First-principles data

When CaMnPb (P4/nmm) is calculated with WC+SOC (remark: not the ground state), the net magnetization is 1.3 μB/atom.